Calculations on the As_{Si}–O_{i} pair in Si (defect charge +1, Cs point symmetry) with RPBE at r2SCAN's lattice yield a mean O–Si distance over 2 neighbors of the defect O atom in a 64-site cell with one k-point of 1.634 Å.
Calculations on an In atom (bonded to 5 O; to 6 O without the defect; 3.25 Å from the defect) at an O vacancy holding one H (charge -1; as H on metal; the missing O was bonded to 3 In; nearest metals In at 2.0 Å, In at 2.0 Å, In at 2.2 Å, In at 3.3 Å and In at 3.8 Å) in amorphous In-Zn oxide (In:Zn = 2:1) with r2SCAN (remark: such values missed their lab check, which had only other elements; a learned potential made the glass; the structure isn't a minimum in HSE06; it may ionize in a larger cell; metals trap two of the electrons, and in HSE06 such forms are almost never as stable as charge +1; includes a lasting rearrangement of the glass) yield a C_Q (e²qQ/h) of ¹¹⁵In of -290 MHz and an electric field gradient asymmetry parameter of 0.25.
Calculations on the ligand transfer F* + SiCl4 → Cl* + SiFCl3, which hands Cl to a top Hf atom (originally bonded to 5 F and 3 O) on fluorinated monoclinic HfO2(-111), with 18.3 F per nm² (1.31 nm² cell) with r2SCAN+rVV10 (remark: not checked against measurements; the starting site has a lower form; the surface is metastable, as it has a lower form) yield an adsorption energy of the unreacted molecule (negative = exothermic) of -0.46 eV, a ΔE_rxn (separated reactants → adsorbed products, before desorption) of -0.16 eV and a reaction energy with the surface in its lowest-energy configuration found, separated reactants to separated products of -0.12 eV.
Calculations on one Mo atom on free-standing monolayer 1H-MoS2 with Nb in place of one Mo (at the transition state for passing through) with r2SCAN+rVV10 yield a shortest Mo–Nb distance d_min of 3.13 Å and a sheet deformation energy of 7.33 eV.
Calculations on a Ga atom (bonded to 4 O; 3.96 Å from the defect) at an O vacancy holding two H (charge 0; as two H on metals; the missing O was bonded to 1 In and 3 Zn; nearest metals Zn at 1.9 Å, In at 2.0 Å, Zn at 2.1 Å, Zn at 2.9 Å and Zn at 3.1 Å) in low-density non-crystalline InGaZnO4 (mass density 4.75 g/cm³) with r2SCAN (remark: not checked against measurements; a learned potential made the glass; with the core hole its sign may differ) yield an initial-state Ga 1s core-level binding energy shift relative to the Ga average in the defect-free film of -0.06 eV and an initial-state contribution to the Ga 1s binding energy shift, referenced to the same atom with no defect present of -0.02 eV.
With HSE06 (relaxed in HSE06), we obtain for N_O in amorphous In-Zn oxide (In:Zn = 1:5) (O site originally coordinated by three Zn at 1.96, 1.98 and 2.00 Å and one In at 2.23 Å) (remark: a learned potential made the glass; not checked against measurements, and a related check on crystals missed; one site in one model) an effective electron correlation energy (U) of 0.34 eV.
Calculations on PF2(ads) → PF(ads) + F(ads) on CoAl(110) with mixed Al/Co termination with optB88-vdW//rev-vdW-DF2 (remark: not checked against measurements) yield a reaction energy relative to isolated adsorbed species, without coadsorbate interactions of -0.01 eV.
Calculations on the Sc_{Si}–H_{i} pair in 4H-SiC (4H polytype, charge -2, Cs symmetry, local vibrational mode: the highest of 3, mainly a stretch of Sc-H) with r2SCAN yield an ω_harm of 1692 cm^-1, a harmonic frequency calculated in the 96-atom host supercell with one k-point of 1688 cm^-1 and a wavenumber ν̃ in the harmonic approximation for ²H on the defect's H site of 1213 cm^-1.
Calculations on a 2-atom Ti cluster on Ru(0001), with a full layer of H in fcc hollows (lowest energy found, reactions with the surface allowed) with r2SCAN+rVV10 (remark: this method missed its lab check; it reacts with the surface, and a lower structure may well be missing) yield a cluster binding energy per atom vs. separated adatoms on the surface (positive = bound) of 0.43 eV, a formation energy per atom relative to the bulk metal of -0.49 eV and an E_b/n relative to isolated gas-phase atoms (positive = bound) of 5.36 eV.
Calculations on tricarbonyl(trimethylenemethane)ruthenium adsorbed on a full inhibitor layer of benzenethiol (bound by PhSH + NH2* → C6H5S* + NH3; 3.4 per nm²) on amorphous Si3N4 with 4.3 NH2 and 4.3 NH per nm² (1.16 nm² cell, gas at 10 Pa) with transition-state theory on optB88-vdW//r2SCAN+rVV10 (remark: not checked against measurements; one patch of a glass that a learned potential made; the slab has a lower form; with estimated vibrations) yield a log10 θ_mol,eq (fractional, non-reactive) at 250 °C of -8.3.
Calculations on gaseous GeH4 (name: germane) with ωB97X-D3(BJ) yield a stockholder (Hirshfeld) charge on Ge of 0.23 e and a charge on each hydrogen atom by Hirshfeld partitioning of -0.06 e.
Calculations on V_{Mg} in magnesium oxide MgO (charge -1, spin 1/2, about C4v symmetry, nucleus: Mg with 6 O at 2.02 to 2.15 Å, 2.15 Å from the atom with the most spin, mean of 4 alike) with HSE06 (remark: HSE06, which gave the structure, may spread the hole too far; the isotropic part lacks core polarization) yield a ²⁵Mg HFC principal component A_ii (smallest in magnitude) of 1.69 MHz, a magnesium-25 hyperfine interaction along the principal axis of second-strongest coupling of 2.35 MHz and a largest-magnitude principal value of the ²⁵Mg hyperfine tensor of 2.39 MHz.
Calculations on Hacac* on Co(0001) (Hacac: acetylacetone (enol)) with detailed balance with unit sticking on r2SCAN+rVV10//rev-vdW-DF2 (remark: the same calculation in rev-vdW-DF2 missed its lab check on binding energies) yield a log10 of the thermal desorption rate constant k_des in s⁻¹ at 200 °C of 5.2, a log10 of the thermal desorption rate constant k_des in s⁻¹ at 300 °C of 7.6 and a log10 of the thermal desorption rate constant k_des in s⁻¹ at 400 °C of 9.3.
With r2SCAN, we obtain for brittle cleavage parallel to the (10-10) crystallographic plane of hexagonal tantalum nitride TaN (P-6m2) (WC-type lattice, fracture surfaces ending in N and Ta respectively, their top layers 1.70 Å apart in the bulk) a traction at a rigid opening displacement of 0.15 Å of 36.0 GPa, a traction at a rigid opening displacement of 0.3 Å of 55.0 GPa, a traction at a rigid opening displacement of 0.45 Å of 62.3 GPa, a traction at a rigid opening displacement of 0.51 Å of 62.8 GPa, a traction at a rigid opening displacement of 0.6 Å of 61.9 GPa and a traction at a rigid opening displacement of 0.8 Å of 55.6 GPa.
Calculations on anatase TiO2 with 2 La for Ti and 1 O vacancy in 24 formula units (lowest arrangement found, stress-free, space group Pmm2, the ideal anatase cell's axes a ≤ b) with PBEsol (remark: the same calculation in r2SCAN+rVV10 missed its lab check; the anatase cell is partly reconstructed; the cell is polar, so this may be a frozen ferroelectric's response) yield an a-axis soft-mode frequency of 163 cm^-1, an ω_soft (E ∥ b) of 39 cm^-1, a frequency of the soft mode polarized along c of 269 cm^-1, a soft-mode share of the a-axis lattice permittivity of 0.12, a fractional soft-mode contribution to ε_ion along b of 0.10 and a relative weight of the soft mode in the phonon part of the permittivity (E ∥ c) of 0.17.
With HSE06, we obtain for an O vacancy with 2 Al in place of 2 Hf beside it near the interface of monoclinic HfO2(001) on amorphous SiO2 (at a depth of 0.7 Å in monoclinic HfO2 from interface 1) (remark: one site in one model; this method missed its lab check) a Fermi-contact term A_iso for O-17, atom of highest spin density, q = +1 of -62.2 MHz.
Calculations on the gas-phase dissociative electron attachment e⁻ + ZnMe(CH2Ph) → Zn(CH2Ph) + CH3⁻ with r2SCAN-D4//ωB97X-D3(BJ) (remark: not checked against measurements) yield a thermochemical threshold at 0 K of 2.94 eV.
With DD-r2SCAN, we obtain for As_{Ga} in gallium arsenide GaAs (total magnetization (μB): 1 for q = +1, 0 for q = 0) (remark: this level is far from its measurements; such values missed their lab check) a reorganization energy in charge state +1, from the optimized geometry of charge state 0 of 0.12 eV, a Huang–Rhys factor in charge state +1, starting from the geometry of charge state 0 of 5.8, an energy of the effective phonon mode at charge +1, 1D configuration coordinate for the +1/0 transition of 19 meV, a reorganization energy in charge state 0, from the optimized geometry of charge state +1 of 0.12 eV, a Huang–Rhys factor in charge state 0, starting from the geometry of charge state +1 of 5.9 and an energy of the effective phonon mode at charge 0, 1D configuration coordinate for the +1/0 transition of 19 meV.
With PBEsol ΔSCF on r2SCAN+rVV10 geometries, we obtain for a surface Al atom (bonded to 6 O; 3.6 Å below the surface's top heavy atom; one of 14 alike) of chlorinated α-Al2O3(0001), with 5.1 terminal Cl and 5.1 bridging OH per nm² (remark: its lab check passed, but had no case like this) an aluminum 2p3/2 core-electron binding energy shift (ΔCEBE) from the same level in the substrate of -0.24 eV.
Calculations on Zn_{i} in orthorhombic Si2N2O (Cmc21) (lowest-energy state along the hop path) with PBEsol (remark: not checked against measurements) yield a relaxation volume in charge state 0 of 12.0 Å3.
With r2SCAN+rVV10, we obtain for polar orthorhombic (Pca21) HfO2 with Al on 12.5% of the cation sites and compensating vacancies on 3.12% of the O sites, with the dopants filling adjacent cation planes in turn, normal to the polar phase's b axis (stress-free, Hf28Al4O62 cell, uniform polarization reversal through the tetragonal structure) (remark: the tetragonal structure is distorted) a volume per cation at the transition state of 32.91 Å3 and a calculated band gap (at the transition state) of 4.24 eV.
With LAK with a full core hole on r2SCAN geometries, we obtain for an O atom (neighbours Ga at 1.90 Å (which has 3 O), Ga at 2.14 Å (4 O), In at 2.19 Å (6 O), In at 2.37 Å (6 O); 2.61 Å from the defect) at an O vacancy (charge 0; the missing O was bonded to 1 In and 2 Ga; nearest metals Ga at 1.6 Å, Ga at 1.9 Å, In at 2.0 Å, Ga at 3.2 Å and In at 3.2 Å) in amorphous In-Ga-O with In:Ga = 3:1 (broadening = 1 eV, energy calibrated to expt. ZnO peak) (remark: not checked against measurements; a learned potential made the glass) an oxygen K-edge photoabsorption cross section at peak 1 of 2 of 0.86 Mb and a X-ray absorption cross-section σ at the 2nd of 2 O K-edge peaks of 0.81 Mb.
Calculations on copper substituting for boron in BN (F-43m) (lowest-energy structure taken separately for each charge) with HSE06 (remark: not checked against measurements) yield a CTL (-1/-2) referenced to the valence band edge, cell volume changed hydrostatically by -1.5% of 3.802 eV, a CTL (-1/-2) referenced to the valence band edge, cell volume changed hydrostatically by +1.5% of 3.745 eV, a thermodynamic transition level -1/-2 above the valence band edge for -2% biaxial strain on (001), in the most stable defect orientation of 3.795 eV, a thermodynamic transition level -1/-2 above the valence band edge for +2% biaxial strain on (001), in the most stable defect orientation of 3.660 eV, a thermodynamic transition level (-1/-2) relative to the valence band maximum, uniaxial stress along [110] giving -1% strain, energetically preferred orientation of 3.773 eV and a thermodynamic transition level (-1/-2) relative to the valence band maximum, uniaxial stress along [110] giving +1% strain, energetically preferred orientation of 3.748 eV.
Calculations on cubic Pt (Fm-3m) ((111)[-1-12] shear loading, all other σ_ij = 0) with RPBE (remark: sensitive to the electronic smearing; past the first instability in r2SCAN) yield a τ_true(γ = 7%) of 3.07 GPa, a τ_true(γ = 10.5%) of 3.81 GPa, a τ_true(γ = 14%) of 4.26 GPa, a τ_true(γ = 16.2%) of 4.35 GPa, a τ_true(γ = 17.5%) of 4.31 GPa and a τ_true(γ = 19.2%) of 4.18 GPa.
With HSE06, we obtain for an O vacancy near the interface of amorphous Al2O3 on amorphous In3GaZn2O8 (2.1 Å into the amorphous Al2O3 from interface 2, total charge +2, reaction: H in the O vacancy + H on a nearby anion → the vacancy + H2) (remark: one path at one site in one model; not checked against measurements) a reverse energy barrier of 0.72 eV.
With r2SCAN, we obtain for hydrogen interstitial defect in amorphous In-Ga-Zn oxide of metal composition In:Ga:Zn = 3:1:2 (Zn–H–Zn bridge in charge state -1, bonds of 1.64 and 1.79 Å, min. H···O separation 2.77 Å) (remark: a learned potential made the glass; this method's wavenumbers just missed their lab check) a top harmonic frequency among the H vibrations of 1487 cm^-1 and a Bader charge of H of -0.42 e.
Calculations on tBuOH adsorbed on bare TiN(100) (molecularly adsorbed at 0.86 per nm²) with rev-vdW-DF2 yield a shortest O-Ti bond length between adsorbate and surface of 2.29 Å.
With PBEsol, we obtain for the Σ3 (111)[1-10] symmetric tilt grain boundary in bcc Ta (remark: not checked against measurements; a lower structure may exist; may depend on the cell's size) a W_sep of 4.61 J m⁻².
Calculations on As_{F} in alpha-AlF3 (R-3c) with r2SCAN with HSE06 band edges yield a ZPL energy for hole capture by the 0 charge state of 5.45 eV, a Franck-Condon shift d_FC for capture of a hole by a center of charge 0 of 1.48 eV, an average vibrational quantum for hole capture by a center of charge 0 of 63 meV, a lower limit on the Huang–Rhys factor for hole capture by a center of charge 0 of 23.3, a classical nonradiative hole-trapping barrier (defect charge 0 before capture) of 2.67 eV and a PL FWHM (300 K, hole capture, initial charge 0) of 0.79 eV.
With HSE06 on r2SCAN+rVV10 geometries, we obtain for rutile TiO2 with 2 Al for Ti and 1 O vacancy in 8 formula units (lowest arrangement found, (101) film at -1% biaxial strain, space group P1) (remark: not checked against measurements) a calculated band gap of 3.83 eV.
Calculations on gaseous SiMe3(OiPr) (name: isopropoxytrimethylsilane) with ωB97M-V without VV10//ωB97X-D3(BJ) yield a dipole moment of 0.99 D.
With r2SCAN, we obtain for a Zn atom (bonded to 4 O; 3.62 Å from the defect) at interstitial H (charge +1; as a hydroxyl; nearest metals Zn at 2.5 Å, In at 2.6 Å, Ga at 2.7 Å, In at 2.8 Å and Zn at 2.9 Å) in amorphous In-Ga-Zn-O (In:Ga:Zn = 1:1:4) (remark: such values missed their lab check; a learned potential made the glass) a C_Q(⁶⁷Zn) of 25.2 MHz and an electric field gradient asymmetry parameter of 0.43.